ScCoPtAg (space group Pmmm) was studied in PET-OMat-S (machine-learned potential) (remark: doubtful: the cell and its end members may not have kept one structure), where its enthalpy of mixing ΔH_mix from the P4/mmm end members ScPt₂Ag and ScCo₂Ag equals -9.637 meV per atom.